crystal, symmetry, case, method, cleavage energy [J/m²]
AlCl3, C2/m, "sheet, 2 layers", PET-MAD-S 1.6+D3(BJ) (machine-learned potential), 0.22
tin(II) oxide, #31, "2D sheet, 1L", optB88-vdW, 0.40
Janus SnSSe, P3m1, "sheet, 3 layers", MACE-MPA-0+D3(BJ) (machine-learned potential), 0.38
ordered InSe₀.₅S₀.₅, #164, "2D sheet, thickness of 3 layers", PBE+D3(BJ), 0.30